First-principles data

Al₀.₅₉La₀.₄₁O₁.₅ glass / r2SCAN+rVV10 (remark: a learned potential made the glass) / harmonic heat capacity (500 K): 0.563 J/(g K) / harmonic heat capacity (600 K): 0.585 J/(g K)
glassy Co₅₂Fe₃₃B₁₅ / r2SCAN (remark: a learned potential made the glass) / harmonic heat capacity (100 K): 0.233 J/(g K) / harmonic heat capacity (150 K): 0.325 J/(g K) / harmonic heat capacity (200 K): 0.379 J/(g K) / harmonic heat capacity (250 K): 0.411 J/(g K) / harmonic heat capacity (300 K): 0.432 J/(g K) / harmonic heat capacity (400 K): 0.456 J/(g K)
amorphous Hf83Lu12Al5 oxynitride with 50% N / r2SCAN+rVV10 (remark: a learned potential made the glass) / harmonic heat capacity (500 K): 0.291 J/(g K) / harmonic heat capacity (600 K): 0.301 J/(g K)
Si₀.₈₂B₀.₁₈O₁.₂₇N₀.₄₂ glass / r2SCAN+rVV10 (remark: a learned potential made the glass; the cells have voids) / harmonic heat capacity (100 K): 0.231 J/(g K) / harmonic heat capacity (150 K): 0.384 J/(g K) / harmonic heat capacity (200 K): 0.519 J/(g K) / harmonic heat capacity (250 K): 0.636 J/(g K) / harmonic heat capacity (300 K): 0.737 J/(g K) / harmonic heat capacity (400 K): 0.892 J/(g K)
HfO₂-ZrO₂-SrO glass (40 mol% ZrO₂ and 9 mol% SrO, balance HfO₂) / r2SCAN+rVV10 (remark: a learned potential made the glass) / harmonic heat capacity (100 K): 0.139 J/(g K) / harmonic heat capacity (150 K): 0.210 J/(g K) / harmonic heat capacity (200 K): 0.265 J/(g K) / harmonic heat capacity (250 K): 0.306 J/(g K) / harmonic heat capacity (300 K): 0.335 J/(g K) / harmonic heat capacity (400 K): 0.372 J/(g K)
In₂O₃-Al₂O₃-ZnO-SnO₂ glass (25.4 mol% ZnO, 16.7 mol% Al₂O₃ and 15.9 mol% SnO₂, balance In₂O₃) / r2SCAN+rVV10 (remark: a learned potential made the glass) / harmonic heat capacity (500 K): 0.491 J/(g K) / harmonic heat capacity (600 K): 0.507 J/(g K)
Si₀.₇₈B₀.₂₂O₀.₈₉N₀.₆₇ glass / r2SCAN+rVV10 (remark: a learned potential made the glass) / harmonic heat capacity (500 K): 1.01 J/(g K) / harmonic heat capacity (600 K): 1.09 J/(g K)
amorphous Si71P15Al14 oxide / r2SCAN+rVV10 (remark: a learned potential made the glass; the cells have voids) / harmonic heat capacity (100 K): 0.262 J/(g K) / harmonic heat capacity (150 K): 0.413 J/(g K) / harmonic heat capacity (200 K): 0.540 J/(g K) / harmonic heat capacity (250 K): 0.647 J/(g K) / harmonic heat capacity (300 K): 0.737 J/(g K) / harmonic heat capacity (400 K): 0.875 J/(g K)
Hf₀.₆₂Si₀.₂₇Zr₀.₁₁O₂ glass / r2SCAN+rVV10 (remark: a learned potential made the glass) / harmonic heat capacity (500 K): 0.403 J/(g K) / harmonic heat capacity (600 K): 0.419 J/(g K)
glassy Fe₈₁B₁₃.₅Si₃.₅C₂ / r2SCAN (remark: a learned potential made the glass) / harmonic heat capacity (500 K): 0.493 J/(g K) / harmonic heat capacity (600 K): 0.501 J/(g K)
amorphous Ta38Ti37Ni25 / r2SCAN (remark: a learned potential made the glass) / harmonic heat capacity (500 K): 0.241 J/(g K) / harmonic heat capacity (600 K): 0.243 J/(g K)
Si₀.₆₉Zr₀.₁₈Al₀.₁₃O₀.₆₃N₀.₈₇ glass / r2SCAN+rVV10 (remark: a learned potential made the glass) / harmonic heat capacity (500 K): 0.810 J/(g K) / harmonic heat capacity (600 K): 0.861 J/(g K)
Se₆₅Te₂₂Ge₁₃ glass / r2SCAN+rVV10 (remark: a learned potential made the glass) / harmonic heat capacity (500 K): 0.276 J/(g K) / harmonic heat capacity (600 K): 0.277 J/(g K)
glassy Co₇₅B₂₀W₅ / r2SCAN (remark: a learned potential made the glass) / harmonic heat capacity (100 K): 0.200 J/(g K) / harmonic heat capacity (150 K): 0.282 J/(g K) / harmonic heat capacity (200 K): 0.333 J/(g K) / harmonic heat capacity (250 K): 0.364 J/(g K) / harmonic heat capacity (300 K): 0.385 J/(g K) / harmonic heat capacity (400 K): 0.410 J/(g K)
HfO₂-doped ZnO glass (20 mol% HfO₂) / r2SCAN+rVV10 (remark: a learned potential made the glass) / harmonic heat capacity (500 K): 0.468 J/(g K) / harmonic heat capacity (600 K): 0.480 J/(g K)
glassy Co₇₉B₂₁ / r2SCAN (remark: a learned potential made the glass) / harmonic heat capacity (500 K): 0.481 J/(g K) / harmonic heat capacity (600 K): 0.490 J/(g K)
Si₀.₁₆B₀.₃C₀.₃₅N₀.₁₉ glass (2.620 g/cm3) / r2SCAN+rVV10 (remark: a learned potential made the glass) / harmonic heat capacity (500 K): 1.22 J/(g K) / harmonic heat capacity (600 K): 1.34 J/(g K)
amorphous Zn72Al28 oxide / r2SCAN+rVV10 (remark: a learned potential made the glass) / harmonic heat capacity (100 K): 0.243 J/(g K) / harmonic heat capacity (150 K): 0.352 J/(g K) / harmonic heat capacity (200 K): 0.438 J/(g K) / harmonic heat capacity (250 K): 0.503 J/(g K) / harmonic heat capacity (300 K): 0.551 J/(g K) / harmonic heat capacity (400 K): 0.614 J/(g K)
amorphous Ge14As8Se78 / r2SCAN+rVV10 (remark: a learned potential made the glass) / harmonic heat capacity (500 K): 0.314 J/(g K) / harmonic heat capacity (600 K): 0.316 J/(g K)
HfO₂-La₂O₃-SiO₂-Al₂O₃ glass (28.6 mol% SiO₂, 19.5 mol% La₂O₃ and 10.4 mol% Al₂O₃, balance HfO₂) / r2SCAN+rVV10 (remark: a learned potential made the glass) / harmonic heat capacity (500 K): 0.438 J/(g K) / harmonic heat capacity (600 K): 0.455 J/(g K)
Si₀.₇₉Al₀.₂₁O₁.₁₁N₀.₅₂ glass / r2SCAN+rVV10 (remark: a learned potential made the glass) / harmonic heat capacity (500 K): 0.974 J/(g K) / harmonic heat capacity (600 K): 1.04 J/(g K)
Nb₂O₅-TiO₂-Ta₂O₅ glass (25.9 mol% Nb₂O₅ and 22.2 mol% Ta₂O₅, balance TiO₂) / r2SCAN+rVV10 (remark: a learned potential made the glass) / harmonic heat capacity (500 K): 0.517 J/(g K) / harmonic heat capacity (600 K): 0.537 J/(g K)
glassy W₆₄Mo₃₆ / r2SCAN (remark: a learned potential made the glass; some cells are partly ordered) / harmonic heat capacity (100 K): 0.113 J/(g K) / harmonic heat capacity (150 K): 0.137 J/(g K) / harmonic heat capacity (200 K): 0.148 J/(g K) / harmonic heat capacity (250 K): 0.153 J/(g K) / harmonic heat capacity (300 K): 0.156 J/(g K) / harmonic heat capacity (400 K): 0.160 J/(g K)
Si₀.₇₂Ca₀.₁₇Y₀.₁₁O₀.₉₁N₀.₅₈ glass / r2SCAN+rVV10 (remark: a learned potential made the glass) / harmonic heat capacity (100 K): 0.222 J/(g K) / harmonic heat capacity (150 K): 0.359 J/(g K) / harmonic heat capacity (200 K): 0.475 J/(g K) / harmonic heat capacity (250 K): 0.571 J/(g K) / harmonic heat capacity (300 K): 0.650 J/(g K) / harmonic heat capacity (400 K): 0.767 J/(g K)